First-principles data

compound & space group & method & result \\
\hline
AgPdO2 & Pmna & r²SCAN & per-atom electron population of the occupied Ag(4d) states 9.4; silver 4d band centre (filled states only, valence band top at zero) -3.86 eV; per-atom electron population of the occupied Pd(4d) states 8.5; palladium 4d band centre (filled states only, valence band top at zero) -2.45 eV; per-atom electron population of the occupied O(2p) states 4.9; oxygen 2p band centre (filled states only, valence band top at zero) -4.48 eV \\
InYbBr$_3$ & Cmcm & r2SCAN with spin–orbit coupling & r2SCAN+SOC band gap 0.00 eV \\
NpInNa$_2$S$_4$ & P2/m & HSE & calculated direct gap E$_g$^dir 0.95 eV \\
Mn$_2$Ba$_3$O$_8$ & R$\bar{3}$m & r2SCAN+U shifted to the HSE06 gap & threshold energy for direct absorption of 1 per micrometer 3.54 eV; calculated blueshift of the absorption onset from the bandgap 0.04 eV; threshold energy for direct absorption of 10 per micrometer 3.81 eV; linear absorption coefficient (direct transitions, 589 nm) 0.00 per μm; η$_{max}$ of an ideal 0.5 μm thick solar cell (direct transitions only) 1.1 % \\